Computed values

Crystal, Symmetry, Functional, Result
trigonal K₂SiH₆, -, PET-OMat-S+D3(BJ) (machine-learned potential), C44 14.24 GPa; VRH Poisson's ratio 0.225; isotropic aggregate V_P 5.103 km s⁻¹; transverse acoustic velocity v_T in polycrystalline form 3.039 km s⁻¹; elastic-constant Debye temperature T_D 440.7 K
W₃VC₂N₂, R3̄m, GGA-PBEsol, average DOS within approximately ±0.2 eV of the Fermi level 0.595 states/eV per atom; G_VRH 139.7 GPa; modulus of elasticity (Hill average) 372.4 GPa; C11 550.4 GPa; C12 245.3 GPa; C13 315.6 GPa